The (10-10) surface of Ti6In2N (space group P-3m1) (5.1 Å film) was studied in r2SCAN+D3(BJ)-ATM, where its work function equals 4.2 eV.

Al2HfSc4(10-11) surface (space group R-3m) (t_film = 8.2 Å) was studied in DFT-PBEsol, where its work function equals 3.0 eV.

The (101) surface of Ti5RhSb2 (space group I4/mcm) (9.2 Å film) was studied in DFT-r2SCAN, where its work function equals 3.8 eV.

Zn3Ta(0001) surface (space group P63/mmc) (t_film = 11.1 Å) was studied in DFT-PBEsol, where its work function equals 4.3 eV.

Within DFT-r2SCAN, a film with its surfaces parallel to the (111) planes of Pd3Eu (~7 Å thick, outermost Eu replaced by Y) is found to have a work function of 4.2 eV.

CuY3(110) surface (space group P4/mmm) (t_film = 7.3 Å) was studied in DFT-PBEsol, where its work function equals 3.0 eV.

Co6ScGe4Si2(10-11) surface (space group P6/mmm) (t_film = 11.2 Å) was studied in DFT (LDA), where its work function equals 4.9 eV.

Within DFT-r2SCAN, AgPd3Hf2(110) surface (space group P4mm) (t_film = 4.8 Å) is found to have a work function of 4.1 eV.

Within SG4, MoNb10(001) surface (space group C2/m) (t_film = 6.2 Å) is found to have a work function of 3.6 eV.

The (010) surface of IrRhGe4 (space group I41/amd) (8.3 Å film) was studied in DFT-PBEsol, where its work function equals 4.7 eV.

Within DFT-PBEsol, the (10-11) surface of CaPt6B2 (space group P6/mmm) (3.6 Å film) is found to have a work function of 5.0 eV.

Within HISS, Pd3V(0001) surface (space group P63/mmc) (t_film = 4.4 Å) (remark: doubtful) is found to have a work function of 4.8 eV.

Within r2SCAN+SOC, the (10-10) surface of TiRhAs (space group P-62m) (5.6 Å film) is found to have a work function of 4.1 eV.

Sn2Ni4Ca(101) surface (space group I4/mcm) (t_film = 13.6 Å) was studied in DFT-HSE06, where its work function equals 3.9 eV.

A (10-11) film of Sr4In2Ga (about 14 Å thick (on the ordered crystal's own axes)) was studied in BEEF-vdW, where its work function equals 3.0 eV.

A film with its surfaces parallel to the (0001) planes of Ir2Sc4Si (about 15 Å thick, orientation given in the ordered crystal's axes, with hafnium in place of the outermost scandium) was studied in MS-B86bl, where its work function equals 2.7 eV.

Within DFT-HSE06, AlZnMg3(110) surface (space group C2/m) (t_film = 16.7 Å) is found to have a work function of 3.8 eV.

The (110) surface of Ba5AuAg4 (space group P4/mmm) (11.3 Å film) was studied in DFT-PBEsol, where its work function equals 2.4 eV.

A (110) film of RhCu4Al5 (about 9 Å thick ({310} on the underlying cubic axes), with Ni for the outermost Cu) was studied in HSEsol, where its work function equals 4.4 eV.

The (110) surface of FeAs4 (space group C2/m) (10.5 Å film) was studied in OFR2, where its work function equals 4.8 eV.

Within DFT-r2SCAN, Pt3Mo(100) surface (space group I4/mmm) (t_film = 7.7 Å) is found to have a work function of 5.4 eV.

Within DFT (LDA), the (10-10) surface of Y3NiGa3Si2 (space group P-62m) (5.9 Å film) is found to have a work function of 3.6 eV.

Within DFT (LDA), SnCu2Sc2(110) surface (space group Cmmm) (t_film = 7.9 Å) is found to have a work function of 3.5 eV.

Within DFT-PBEsol, Al2Cu4Ni(010) surface (space group Cm) (t_film = 3.6 Å) is found to have a work function of 4.5 eV.